DFT results

crystal	system	method	remark	ΔM_spin of the FM slab upon adsorption [μB per molecule]
bare Ni(111)	ordered monolayer of the phosphonic acid C6H7O3P (R-PO(OH)2 → RPO3H* + ½ H2, R = phenyl), 4.81 molecules per nm², 2 per cell	optB88-vdW on rev-vdW-DF2 geometries	not checked against measurements; uncertain by about 0.2 μB	0.1